DFT results

chalcopyrite CdGeP2 (I-42d), -2% (110) biaxial strain; r2SCAN; energy relative to the unstrained cell 8.143 meV/atom; mean in-plane stress, positive in tension -2.936 GPa
orthorhombic AlKSeTe (I2_12_12_1), +3.6% [010] uniaxial strain, lateral dimensions fixed; LDA; energy relative to the unstrained cell 6.972 meV/atom; uniaxial stress, positive in tension 1.949 GPa
Nb3CuAu2Zn6 (Cmmm), -3.6% uniaxial strain along [010], other dimensions held; r2SCAN (remark: doubtful); energy relative to the unstrained cell 12.13 meV/atom
NaCl-type GaN, +3% (110) biaxial strain; LDA; energy relative to the unstrained cell 27.56 meV/atom; mean in-plane stress, positive in tension 14.90 GPa